Simulation summary

Within DFT-PBEsol, Ni2AlGe (space group P4/mmm) (remark: doubtful: the cell and its end members may not have kept one structure) is found to have an alloy formation enthalpy from the Pm-3m parent compounds NiAl and NiGe of -16.15 meV per atom.